DFT results

r²SCAN+rVV10 gives Ba2ScGaS5 [Cmc21] an elastic constant C11 of 107 GPa, an elastic constant C12 of 29.2 GPa, an elastic constant C13 of 35.1 GPa, an elastic constant C22 of 66.3 GPa, an elastic constant C23 of 39.6 GPa and an elastic constant C33 of 71.0 GPa.
DFT-r2SCAN gives Ba8Pd3Au2 [Cmmm] a volume of 37.1 Å³ per atom.
DFT-HSE06 gives CuInF6 [C2/m] a calculated VBM–CBM gap of 3.91 eV.
r²SCAN+rVV10 gives C6H14CuO8 [P2_1/c] a heat of formation of -0.67 eV atom⁻¹.
DFT-r2SCAN predicts that KLa5V2O13 [C2/m] has an elastic constant C46 of 3.5 GPa.
DFT-r2SCAN gives Ti2NiIr2AuAl2 [P-4m2] an elastic constant C11 of 251 GPa, an elastic constant C12 of 157 GPa, an elastic constant C13 of 176 GPa, an elastic constant C33 of 283 GPa, an elastic constant C44 of 93.3 GPa and an elastic constant C66 of 113 GPa.
DFT-r2SCAN predicts that BaPd2GaSb [P4/nmm] has an avg. Bader vol. (Ba) of 25.4 Å³, an avg. Bader vol. (Pd) of 22.6 Å³, an avg. Bader vol. (Ga) of 17.9 Å³ and an avg. Bader vol. (Sb) of 26.2 Å³.
r²SCAN+rVV10 predicts that Ba3PdO [C2/c] has a DOS at E_F of 0.53 per eV per atom.
DFT-HSE06 predicts that KEuPd2F8 [I422] has a calculated VBM–CBM gap of 1.82 eV.
DFT-r2SCAN gives CeSiO4 [I41/amd] a B/G ratio of 2.71, a compressional wave velocity of 7.03 km/s, a transverse sound velocity of 3.49 km/s, a Debye sound velocity v_D of 3.92 km/s, a T_D of 500 K and a theoretical minimum κ_L of 1.4 W/(m·K).
DFT-r2SCAN gives Pd9CuBi2 [P4/mmm] a R(450 nm) of 64 %, a R(550 nm) of 66 %, a R(633 nm) of 66 % and a R(650 nm) of 66 %.
r²SCAN+U gives Pa3PuO8 [Pm-3m] a 6d orbital population per Pa atom (occupied states) of 1.4, a Pa 6d-band center vs. E_F (occupied states) of -6.86 eV, a 5f orbital population per Pa atom (occupied states) of 1.6, a Pa 5f-band center vs. E_F (occupied states) of -3.56 eV, a 6d orbital population per Pu atom (occupied states) of 1.2 and a Pu 6d-band center vs. E_F (occupied states) of -6.40 eV.
DFT-r2SCAN gives VMnRuGe [F-43m] an average QTAIM charge of V of 1.07 e, an average QTAIM charge of Mn of -0.01 e, an average QTAIM charge of Ru of -0.94 e and an average QTAIM charge of Ge of -0.12 e.
DFT-r2SCAN predicts that FrK2PtO2 [Pnnm] has an electron mass parallel to the b-axis of 4.1 mₑ, an electron effective mass along [001] of 9.3 mₑ and an effective mass of electrons along the crystallographic a axis of 11 mₑ.
r²SCAN+rVV10 gives Fr2RbAmCl6 [Fm-3m] an energy above the convex hull of 40 meV atom⁻¹, a ρ of 4.35 g/cm^3 and a formation energy per atom including spin-orbit coupling of -2.352 eV atom⁻¹.
DFT-r2SCAN gives Sr2CuAu6Al [C2/m] a shear modulus μ of 22.9 GPa, a Young modulus of 62.2 GPa, a Poisson's ratio (μ) of 0.36, a ρ of 10.6 g/cm^3, a bulk modulus of 73.1 GPa and a universal anisotropic index of 1.3.